First-principles data

LaAgZn2 (space group Pnma), (001) surface, 5.1 Å film by r²SCAN -> work function 2.84 eV